With r²SCAN, we obtain for Ba2TaN3 (C2/c) (at 300 K) a phonon thermal conductivity (κ_ph) of 1.8 W/(m·K), a lattice thermal conductivity without isotope scattering of 1.8 W/(m·K), a phonon thermal conductivity for a grain size of 100 nm of 1.4 W/(m·K), a lattice thermal diffusivity of 1.1 mm²/s, a constant-volume volumetric heat capacity ρc_v of 1.70 MJ/(m³ K) and a heat-capacity-weighted anharmonic linewidth-to-frequency ratio in percent of 2.8.
With r²SCAN, we obtain for orthorhombic barium monouranate (BaUO₄) (Pbcm, No. 57) (calculated at 300 K) a phonon thermal conductivity (κ_ph) of 2.8 W/(m·K), a lattice thermal conductivity without isotope scattering of 2.8 W/(m·K), a phonon thermal conductivity for a grain size of 100 nm of 2.3 W/(m·K), a lattice thermal diffusivity of 1.3 mm²/s, a constant-volume volumetric heat capacity ρc_v of 2.13 MJ/(m³ K) and a heat-capacity-weighted anharmonic linewidth-to-frequency ratio in percent of 2.5.
Calculations on palmierite-type tribasic barium phosphate (calculated at 600 K) with r²SCAN yield a phonon thermal conductivity (κ_ph) of 1.0 W/(m·K), a lattice thermal conductivity without isotope scattering of 1.0 W/(m·K), a phonon thermal conductivity for a grain size of 100 nm of 0.96 W/(m·K), a lattice thermal diffusivity of 0.42 mm²/s, a constant-volume volumetric heat capacity ρc_v of 2.50 MJ/(m³ K) and a heat-capacity-weighted anharmonic linewidth-to-frequency ratio in percent of 6.9.
With r²SCAN, we obtain for alpha-strontium metatantalate (calculated at 600 K) a phonon thermal conductivity (κ_ph) of 2.9 W/(m·K), a lattice thermal conductivity without isotope scattering of 2.9 W/(m·K), a phonon thermal conductivity for a grain size of 100 nm of 2.6 W/(m·K), a lattice thermal diffusivity of 0.98 mm²/s, a constant-volume volumetric heat capacity ρc_v of 2.91 MJ/(m³ K) and a heat-capacity-weighted anharmonic linewidth-to-frequency ratio in percent of 4.7.